Simulation summary

PBEsol+D3(BJ) run on tetragonal C₄H₁₂Br₂CuN₂₀ (#104), lattice parameters set to C₄H₁₂Cl₂CuN₂₀ values finished: calculated Eg = 0.24 eV
r2SCAN+rVV10 run on tetragonal V₇Ni (#139) finished: cell volume per atom = 12.7 A^3/atom
BLYP run on CaRhCoP2 (I-4m2), -0.75% biaxial strain in the (100) plane finished: density of states within about 0.2 eV of the Fermi energy = 0.636 states/eV per atom, spin polarisation in the vicinity of the Fermi level = 9.92 %, maximum atom-resolved spin moment = 0.402 μ_B
DD-PBE0 run on orthorhombic PbCd₂STe₂ (#44) finished: calculated Eg = 1.63 eV
PET-OMAD-S (machine-learned potential) run on rhombohedral CaSn₂Bi₂ (#166) finished: cell volume per atom = 31.5 A^3/atom
PBEsol run on tetragonal ordered Mg₀.₄Cd₀.₆S₀.₈Se₀.₂ (#119) finished: static relative permittivity = 8.5
SevenNet-0 (machine-learned potential) run on cubic ordered Zn₀.₇₅Cd₀.₂₅IrRhAl (#215) finished: frequency of the lowest Γ-point optical mode (negative values denote imaginary frequencies) = 77.16 cm⁻¹
r²SCAN run on monoclinic CaS₂O₅ (#15) finished: CBM effective mass = 3.43 m_e
PBEsol run on trigonal IrNi₃Ge₂ (#156) finished: ΔHf = -0.25 eV per atom
r²SCAN run on tetragonal TaZrTi₂O₈ (#89) finished: density of states within about 0.4 eV of the Fermi energy = 0.253 states/eV per atom, spin polarisation in the vicinity of the Fermi level = 88.93 %, maximum atom-resolved spin moment = 0.445 μ_B
B3LYP run on AgTaO3 (Pm-3m) finished: calculated smallest direct gap = 4.063 eV, Hill shear modulus = 101.0 GPa, Young's modulus E in the Hill approximation = 261.7 GPa, second-order elastic constant C11 = 429.8 GPa, second-order elastic constant C12 = 105.6 GPa, second-order elastic constant C44 = 72.85 GPa
r²SCAN run on PbZrO3 (Pbam) finished: CBM effective mass = 0.38 m_e
r2SCAN0+SOC run on rhombohedral ordered GaO₃Br₀.₅Cl₀.₅ (#160) finished: cell volume per atom = 16.7 A^3/atom
PET-MAD-S 1.6+D3(BJ) (machine-learned potential) run on cubic Cs₂SnF₆ (#225) finished: Hill shear modulus = 18.72 GPa, Young's modulus E in the Hill approximation = 42.28 GPa, second-order elastic constant C11 = 43.46 GPa, second-order elastic constant C12 = 6.80 GPa, second-order elastic constant C44 = 18.98 GPa, Poisson's ratio (Hill) = 0.129
r2SCAN+D4 run on orthorhombic Al₃PAs₂ (#71) finished: density of states within about 0.2 eV of the Fermi energy = 0.315 states/eV per atom
r²SCAN run on trigonal Ag₅RhPt₂ (#156) (remark: doubtful) finished: maximum atom-resolved spin moment = 0.311 μ_B
r²SCAN run on rhombohedral Fe₄ZnGa₃ (#166) finished: calculated Eg = 0.00 eV
r²SCAN run on tetragonal TaRuN (#129) finished: calculated Eg = 0.00 eV
SevenNet-l3i5 (machine-learned potential) run on hexagonal ErSH (#187) (remark: without LO-TO splitting) finished: highest optical phonon frequency at Γ = 1447 cm⁻¹
r²SCAN run on tetragonal MoMnIr₂ (#123) (remark: doubtful) finished: cell volume per atom = 14.2 A^3/atom
HISS run on tetragonal LuMn₂Sn₂ (#139), -4.5% isotropic strain within the (100) plane (remark: not the ground state) finished: calculated Eg = 0.00 eV
PBEsol run on tetragonal Zr₂MnIn (#123), at 7.5 GPa finished: cell volume per atom = 18.0 A^3/atom
r2SCAN+rVV10 run on Ge4SeTe3 (Pmc21), +3% biaxial strain in the (001) plane, other dimensions held finished: strain energy = 13.75 meV atom⁻¹, mean in-plane normal stress in the tension-positive convention = 2.617 GPa
HSE06 run on monoclinic ZnSn₂O₅ (#15) (remark: doubtful: it includes the strain energy of another functional's geometry) finished: ΔHf = -1.54 eV per atom
MACE-MPA-0 (machine-learned potential) run on orthorhombic Zr₂MnIr₂CuAl₂ (#42), +0.75% isotropic strain within the (100) plane finished: strain energy = 1.310 meV atom⁻¹, mean in-plane normal stress in the tension-positive convention = 1.760 GPa
vdW-DF-cx run on tetragonal Rh₃IrAl₄ (#123) finished: density of states within about 0.2 eV of the Fermi energy = 0.306 states/eV per atom
r²SCAN run on tetragonal SrZrSb (#139) finished: cell volume per atom = 29.8 A^3/atom
r²SCAN run on MnCo5Ga2 (I4/mmm) finished: density of states within about 0.2 eV of the Fermi energy = 0.337 states/eV per atom, spin polarisation in the vicinity of the Fermi level = 19.93 %, maximum atom-resolved spin moment = 3.162 μ_B
r²SCAN run on W5MoN6 (P3m1), +2% biaxial strain in the (0001) plane finished: cell volume per atom = 12.0 A^3/atom
HSE06 run on orthorhombic Ce₄Pt₃Au (#25), lattice parameters set to La₄Pt₃Au values finished: total magnetic moment per atom = 0.56 μ_B/atom
PET-MAD-S 1.6 (machine-learned potential) run on Al2W5 (R-3m) finished: Hill shear modulus = 89.04 GPa, Young's modulus E in the Hill approximation = 232.7 GPa, second-order elastic constant C11 = 376.6 GPa, second-order elastic constant C12 = 158.2 GPa, second-order elastic constant C13 = 87.61 GPa, second-order elastic constant C33 = 388.5 GPa
PBEsol run on monoclinic Ta₂NbSe₄ (#6) finished: density of states within about 0.4 eV of the Fermi energy = 0.390 states/eV per atom